We ran r²SCAN with HSE06 band edges on a Co_i center in CuAu-ordered Ga0.5Al0.5As (P-4m2) (atomically ordered alloy, each species in equilibrium with its pure elemental phase) (remark: a lower state may be missing; not checked against measurements) and found that its formation energy for E_F in the middle of the band gap is 1.74 eV and its preferred defect charge q with the electron chemical potential at mid-gap is 1 e.
When a Co_La center in hexagonal La2O3 (charge 0, spin 2, about Cs symmetry, nucleus: Co with 4 O at 1.83 to 1.95 Å, part of the defect and with the most spin) is calculated with DD-PBE0 on HSE06 geometries, the Voronoi atomic spin population ρ is 3.091 electrons.
We ran r²SCAN+rVV10 on tetragonal (P42/nmc) HfO2 with Y on 12.5% of the cation sites and compensating vacancies on 3.12% of the O sites (clamped to the polar phase's (001) plane at -2% biaxial strain, in its own lowest orientation, one quasi-random Hf28Y4O62 cell) (remark: the tetragonal cell is distorted, and is tetragonal only on average) and found that its cell volume per cation is 32.91 Å³ and its in-plane film stress, averaged over the two in-plane directions (tensile > 0) is -5.7 GPa.
We ran LC-ωPBE-D3(BJ)/SMD//B3LYP-D4 on the aqueous cleavage of the Si-O bond of Si(OSi(OH)3)2F-OSi(OH)3 (a cluster model of SiO2) by OH⁻ (3 additional explicit H₂O, etchant at 1 mol L⁻¹, associative reaction path) (remark: this method missed its lab check) and found that its Gibbs energy change from the separated reactants to the first intermediate (adduct) at 25 °C is 9.4 kJ/mol, its Gibbs free energy of the second intermediate (adduct) relative to the separated reactants at 25 °C is -34.5 kJ/mol and its Gibbs free energy of TS3 (Si-O bond cleavage) relative to the separated reactants at 25 °C is -7.5 kJ/mol.
We ran r²SCAN+rVV10 on rescaled rev-vdW-DF2 geometries on Pd in place of one Ir atom 0.6 Å below the Si-terminated IrSi(011) surface (axes b < a < c) (remark: the same calculation in rev-vdW-DF2 missed its lab check on pure metals) and found that its Pd-for-Ir substitution energy vs. solid palladium and iridium is -0.18 eV and its segregation energy relative to the equivalent site 3.5 Å below the surface (negative if this site is favored) is -0.14 eV.
When the Ta_Hf–C_O complex in m-HfO2 (charge 0, spin 1/2, on the O site with 4 Hf at a mean 2.20 Å, about C1 symmetry, nucleus: Hf with 6 O at 2.03 to 2.25 Å and 1 C at 2.34 Å, 2.34 Å from the atom with the most spin) is calculated with HSE06 hybrid DFT (remark: hardly checked against measurements for such a metal; this charge is never the stable one; the isotropic part lacks core polarization), the principal component of A(¹⁷⁷Hf) with the smallest absolute value is 72.9 MHz, the ¹⁷⁷Hf principal hyperfine coupling constant (middle by magnitude) is 74.8 MHz and the largest-magnitude principal value of the ¹⁷⁷Hf hyperfine tensor is 114 MHz.
When BaTiO3 (P4mm) (tetragonal perovskite structure, in tension along [111], other stresses relaxed) is calculated with r2SCAN meta-GGA (remark: in r2SCAN the structure is unstable, or nearly so, even before it's strained), the ε_trans (⊥ load, ⊥ [1-10]) at ε_axial = +8.1% is -2.0 %.
When the Zr_Al–Zn_Al complex in alpha-Al2O3 (R-3c) (charge +1, spin 1/2, about C1 symmetry, nucleus: Zr with 6 O at 1.96 to 2.19 Å, part of the defect, 4.28 Å from the atom with the most spin) is calculated with HSE06 hybrid DFT (remark: the isotropic part is numerically unsure by about 3 MHz; the isotropic part lacks core polarization), the isotropic component of the ⁹¹Zr hyperfine tensor is 0.15 MHz.
When the reaction CH3CH2I* → C2H5* + I* on Mo(110) precovered with 2.3 acac per nm² (1.75 nm² cell, acac: acetylacetonate) is calculated with optB88-vdW//rev-vdW-DF2 (remark: the same calculation in rev-vdW-DF2 missed its lab check on clean surfaces' barriers; the layer rearranges into a higher form than its reference, and a lower one may exist; the layer has a lower arrangement that the search missed), the transition-state energy relative to the separately adsorbed products is 2.53 eV.
We ran RPBE ΔSCF on r²SCAN+rVV10 geometries on an F atom (bonded to Hf, and to Co of the surface; one of 2 alike) of intact adsorbed HfF4 on bare Co(0001) (coverage 1.19 per nm²) (remark: not checked against measurements) and found that its F 1s binding energy shift relative to F bonded to Hf in gas-phase HfF4 (work function of the adsorbate-free surface added) is -3.56 eV.
When an Au_Zn center in cubic ZnS (total magnetic moment 1 μB for q = 0 and 0 μB for q = -1) is calculated with r2SCAN meta-GGA, the ΔQ (0/-1) is 5.29 amu^½ Å and the largest atom displacement on changing charge state, 0/-1 is 0.32 Å.
We ran optB86b-vdW on r²SCAN geometries on Hf migration by the vacancy mechanism in OsAl (Pm-3m) (on Al's site, paired with a vacancy of Al) (remark: not checked against measurements; in the lowest pair an atom of Os has filled the Al vacancy and left its own site empty) and found that its E_b(solute–vacancy), with E_b > 0 for attraction is 0.16 eV.
We ran r2SCAN meta-GGA on Cl trapped at a vacancy of Ti in TiAlN2 (I41/amd) (Cl next to 6 N and 3 Ti and 1 Al, one Al atom moved from its own site to a site of Ti) and found that its partial charge on chlorine from Bader analysis is -0.56 e and its QTAIM atomic basin volume of Cl is 13.6 Å³.
When the F_i–P_Si complex in 4H-SiC (4H polytype, charge 0, Cs symmetry, local vibrational mode: the highest of 2 found about its light atoms, mostly of atoms other than the defect's P and F, in a phonon gap) is calculated with PBEsol at r²SCAN's lattice (remark: its lab check passed, but had no case like this; further local modes may be missing), the harm. freq. is 696 cm-1.
When the V_B–Si_B complex in cubic BN (charge -1, spin 1/2, about Cs symmetry, nucleus: B with 4 N at 1.52 to 1.58 Å, 1.52 Å from the atom with the most spin, mean of 2 alike) is calculated with HSE06 hybrid DFT, the ¹¹B nuclear quadrupole coupling eQV_zz/h is 0.42 MHz, the η_EFG is 0.64, the Voronoi atomic spin population ρ is -0.007 electrons, the s-orbital spin population in the atom's PAW sphere is -0.004 electrons and the p-orbital spin population in the atom's PAW sphere is -0.014 electrons.
When an O atom (bonded to 3 In; to 4 In without the defect; 3.04 Å from the defect) at an O vacancy with one H 3.4 Å away (charge -1; as H on metal; the missing O was bonded to 3 In and 1 Zn; the metals nearest to the vacant site are Ga at 1.6 Å, In at 1.7 Å, In at 2.4 Å, Zn at 3.0 Å and In at 3.6 Å) in amorphous In-Ga-Zn-O (In:Ga:Zn = 2:1:1) is calculated with r2SCAN meta-GGA (remark: not checked against measurements; a learned potential made the glass; metals trap two of the electrons, and in HSE06 such forms are almost never as stable as charge +1; without the cell's charged background, about 0.2 eV higher per unit of positive charge; with the core hole its sign may differ), the O 1s binding energy shift in the initial-state approximation, relative to the O mean in the pristine film is -0.24 eV and the initial-state O 1s core-level binding energy shift relative to the same atom in the defect-free structure is -0.11 eV.
When a P_i center in ordered Ga0.5Al0.5Sb (P-4m2) (chemically ordered alloy) is calculated with r²SCAN+rVV10 with HSE06 band edges (remark: a lower state may be missing; a charge may not be stable; such peaks were too low in GaN), the luminescence peak if a centre of charge 0 captures an electron radiatively is 0.42 eV.
We ran r2SCAN meta-GGA on an In atom (bonded to 6 O; 3.73 Å from the defect) at an O vacancy holding two H (charge 0; as two H on metals; the missing O was bonded to 4 In; nearest metals In at 2.2 Å, In at 2.2 Å, In at 2.2 Å, In at 2.4 Å and In at 3.7 Å) in amorphous indium-gallium oxide (3:1 In:Ga) (remark: not checked against measurements; a learned potential made the glass; with the core hole its sign may differ) and found that its In 1s binding energy shift in the initial-state approximation, relative to the In mean in the pristine film is 0.33 eV and its initial-state In 1s core-level binding energy shift relative to the same atom in the defect-free structure is -0.05 eV.
When a surface W atom (bonded to H and 10 W, and to Si of the adsorbate; 0.1 Å above the adsorbate-free surface's top heavy atom; one of 3 alike) beside reacted SiH2 (split into Si (on W) and 2 × H (on W)) on bare W(110) (coverage 0.88 per nm²) is calculated with r²SCAN on r²SCAN+rVV10 geometries (remark: other products may be lower), the Q_Bader of W (ground state) is 0.23 e, the q_Bader(W) with the core hole (hole charge included) is -0.37 e and the spread of the W 4f7/2 initial-state shifts across like atoms (highest minus lowest) is 0.26 eV.
When N added to a regular Si-Si bond near the interface of SiO2 on Si-strained Si0.5Ge0.5(001) (at a depth of 1.6 Å in the Si0.5Ge0.5 from interface 1) is calculated with TASK (remark: one site in one model; shallow levels aren't counted; the defect moves or rebonds away from this site; its rebonding leaves an atom further out short of a bond), the most stable defect charge state with the Fermi energy at the valence-band maximum of Si0.5Ge0.5 is 1 e and the stable charge state for the Fermi level at the Si0.5Ge0.5 conduction band minimum is -1 e.
We ran DFT (PBEsol) on the band of the umbrella of CH3 bonded to Si (3 modes per cell) at the reacting site after the step SiMe3(NMe2) → SiMe3* + NMe2* on bare Cu(111) (0.9 nm² cell) (remark: such values missed their lab check in r2SCAN+rVV10; the product may have lower forms) and found that its intensity-weighted mean harmonic frequency is 1188 cm-1.
We ran PBEsol ΔSCF on r²SCAN+rVV10 geometries on an I atom (in I2Si; bonded to Si, and to Ta of the surface; one of 2 alike) of reacted SiI4 (split into I2Si (on Ta) and 2 × I (on Ta)) on uncovered, distorted (100) face of TaN in its cubic phase (coverage = 0.65/nm2) (remark: its lab check passed, but had no case like this; the thin slab distorts; the surface is metastable, as it has a lower form; the slab is probably too thin, so it may be 0.4 eV off; other products may be lower) and found that its E_B(I 3d5/2) (E_F = 0, calibrated to one experimental line) is 619.71 eV.
We ran r²SCAN+rVV10 on one He atom in glassy Y2O3 (at one cell's bottleneck, in a ring of 3 Y and 3 O atoms, centred 1.77 Å from the nearest atom of the undisturbed glass, closest contact He to O 2.06 Å, at the transition state) (remark: a learned potential made the glass; bonds of the glass change; counted from a lower form of the glass) and found that its atoms-in-molecules (AIM) charge on helium is -0.05 e, its maximum host-atom displacement is 1.12 Å and its strain energy E_strain of the host glass is 0.35 eV.
We ran ωB97X-D3(BJ) on the transition state of the gas-phase protolysis YCp3 + N2H4 → Y(NH2NH)Cp2 + CpH (S = 0 pathway) and found that its r(H–C) for the bond being formed is 1.31 Å and its Mayer bond order of the forming H-C bond is 0.57.
We ran PBEsol on r²SCAN geometries on one impact of a neutral 25 eV He atom on Si(100)-(2×1) with Cl-saturated dimers (1 Cl on each dimer Si) (vertical incidence, aimed 0.1 Å from the highest Si, line passing 0.75 Å from an Cl at z = +1.9 Å and 0.10 Å from an Si at z = 0 (z up from the top), slab 0 K, at the projectile's peak force) (remark: not checked against measurements; one trajectory, not a mean) and found that its PE vs. resting slab + distant projectile is 16.91 eV.
When the initial intermediate in aqueous-phase Si–N bond breaking by OH⁻ in the SiF3–NHCH3 cluster model of SiCN (3 further explicit waters, etchant at 1 mol/L, associative path; at this point: adduct) is calculated with B3LYP-D4/C-PCM, the Si(central)–N(leaving) bond length is 1.698 Å, the new Si–O bond length is 1.858 Å and the ∠(new ligand–central atom–leaving group) is 91 deg.
We ran r²SCAN+rVV10 on the reaction As-Se + HCl → As-Cl + H-Se of one molecule with one As-Se bond in glassy As2Se3 (transition state for attack on a representative 2.42 Å As–Se bond, attacked As coordinated by 3 Se, leaving Se by 2 As at 100° to that bond) (remark: a learned potential made the glass; a higher saddle may lie on the way) and found that its Bader effective charge of the As being attacked is 0.68 e, its Bader charge on the leaving Se atom is -0.05 e, its Bader charge on the Cl atom of the molecule is -0.57 e and its q_Bader(transferred H) is 0.01 e.
We ran DFT (PBEsol) on CoYGe2 (Cmcm) (remark: not checked against measurements) and found that its G/A (ballistic) across (111) is 0.667 ×10¹⁵ S/m² and its direction-averaged specific Sharvin conductance is 0.567 ×10¹⁵ S/m².
We ran r2SCAN meta-GGA on a freestanding 1.08-nm-thick (0001)-oriented thin film of Os (P6_3/mmc) (5 atomic layers thick, top surface covered by an ordered oxygen overlayer at 7.7 atoms nm⁻², T = 300 K, current ∥ [11-20]) (remark: not checked against measurements) and found that its Sharvin conductance per width G_Sh/W at a Fermi-level offset of -0.2 eV is 14.5 G₀/nm, its Sharvin conductance per width G_Sh/W at a Fermi-level offset of -0.1 eV is 14.5 G₀/nm, its Sharvin conductance per width G_Sh/W at a Fermi-level offset of +0.1 eV is 15.5 G₀/nm and its Sharvin conductance per width G_Sh/W at a Fermi-level offset of +0.2 eV is 16.1 G₀/nm.
We ran rev-vdW-DF2 on the reaction 5 MoO2Cl2(g) + 31/2 SiH3N(CH3)2(g) → Mo5Si3(s) + 5/2 SiCl4(g) + 31/2 CH3NCH2(g) + 10 SiO(g) + 31 H2(g) (remark: this method missed its lab check, putting depositions too far uphill) and found that its E_elec(products) − E_elec(reactants) is 27.09 eV, its Δ_rG at 200 °C, p_i = 1 bar for every gas is 0.13 eV, its Δ_rG at 300 °C, p_i = 1 bar for every gas is -4.65 eV and its Δ_rG at 400 °C, p_i = 1 bar for every gas is -9.48 eV.
When the Si_Zr–Ca_Zr complex in baddeleyite (ZrO2) (charge -1, spin 1/2, about C1 symmetry, nucleus: Zr with 7 O at 2.03 to 2.24 Å, 2.22 Å from the atom with the most spin) is calculated with PBEsol on HSE06 geometries (remark: this charge is never the stable one; the isotropic part is numerically unsure by about 3 MHz; the isotropic part lacks core polarization), the isotropic component of the ⁹¹Zr hyperfine tensor is 6.49 MHz.
We ran r²SCAN+rVV10//rev-vdW-DF2 on the reaction Hf(cyclo[C(CH2)CHCHCHCH])(MeCp)* → Hf(MeCp)* + cyclo[C(CH2)CHCHCHCH]* on Si-terminated HfSi(210) (axes b < c < a) (remark: the same calculation in rev-vdW-DF2 missed its lab check; an adsorbate's ring lies on the surface, and has nearly left its metal) and found that its activation energy from the adsorbed reactant is 0.97 eV.